First-principles data

At the DFT (PBEsol) level, InN₆Sc₂Y₃ in P2/m shows a hole effective mass m_h* harmonically averaged over directions of 0.377 m_0, an arithmetic mean of the Voigt and Reuss shear moduli of 121.6 GPa, an E_Hill of 297.5 GPa, a highest Γ-point phonon frequency of the simulation cell of 620.7 1/cm, a mixing enthalpy with respect to P2/m Sc₅InN₆ and P2/m Y₅InN₆ of 55.97 meV atom⁻¹ and an isotropic Poisson ratio (VRH) of 0.223.
At the DFT (PBEsol) level, GeMn₂Se₄ in I4̄2m (remark: doubtful) shows a hole effective mass m_h* harmonically averaged over directions of 1.305 m_0.
At the DFT (PBEsol) level, ordered In₁.₅Al₀.₅O₃ in R3̄ (remark: doubtful) shows a hole effective mass m_h* harmonically averaged over directions of 4.047 m_0.
According to DFT (PBEsol), Ag₂Te₄ZnZr in I4̄ has a hole effective mass m_h* harmonically averaged over directions of 0.453 m_0, an arithmetic mean of the Voigt and Reuss shear moduli of 8.55 GPa, an E_Hill of 24.21 GPa, a second-order elastic constant C11 of 55.63 GPa and a second-order elastic constant C12 of 43.63 GPa.
According to MN15-L, Mg₂N₃Ta in C2/c has a hole effective mass m_h* harmonically averaged over directions of 0.578 m_0.
At the r2SCAN meta-GGA level, GeO₆Sr₂Ti in Fm3̄m (remark: doubtful) shows a hole effective mass m_h* harmonically averaged over directions of 1.097 m_0.
According to DFT (PBEsol), CdHgS₈Zn₆ in P3m1 has a hole effective mass m_h* harmonically averaged over directions of 0.452 m_0, an arithmetic mean of the Voigt and Reuss shear moduli of 27.60 GPa, an E_Hill of 73.44 GPa, a second-order elastic constant C11 of 108.1 GPa and a second-order elastic constant C12 of 54.15 GPa.
According to r²SCAN+D3(BJ), HRhS₂ in Pmn2₁ has a hole effective mass m_h* harmonically averaged over directions of 0.885 m_0.
At the rev-vdW-DF2 level, Br₄GeK₂ in C2/m shows a hole effective mass m_h* harmonically averaged over directions of 1.189 m_0, an arithmetic mean of the Voigt and Reuss shear moduli of 11.30 GPa, an E_Hill of 28.57 GPa, an isotropic Poisson ratio (VRH) of 0.265 and a longitudinal acoustic velocity (polycrystalline average) of 3.180 km s⁻¹.
According to vdW-DF-cx, Bi₂CdN₈P₂Zn₃ in P1 (remark: doubtful) has a hole effective mass m_h* harmonically averaged over directions of 0.516 m_0.
At the DFT (PBEsol) level, BeSeTe₂Zn₂ in P6₃mc shows a hole effective mass m_h* harmonically averaged over directions of 0.270 m_0, an arithmetic mean of the Voigt and Reuss shear moduli of 28.91 GPa, an E_Hill of 74.23 GPa, a second-order elastic constant C11 of 96.57 GPa and a second-order elastic constant C12 of 38.59 GPa.
At the r2SCAN meta-GGA level, CaSnN2O8 in C2/m (remark: doubtful) shows a hole effective mass m_h* harmonically averaged over directions of 2.302 m_0.
At the r²SCAN+rVV10+SOC level, Bi₂CaS₄ in R3̄m shows a hole effective mass m_h* harmonically averaged over directions of 0.587 m_0.
At the BEEF-vdW level, AsMg₂Na₂Sb in P4/nmm (superlattice with 2/2 periodicity) shows a hole effective mass m_h* harmonically averaged over directions of 0.467 m_0.
At the SCAN level, O₈PbSi₂Sn in Cmmm shows a hole effective mass m_h* harmonically averaged over directions of 1.469 m_0.
At the r²SCAN+D3(BJ) level, CsF₄NaRb₂ in Imm2 (remark: doubtful) shows a hole effective mass m_h* harmonically averaged over directions of 4.187 m_0.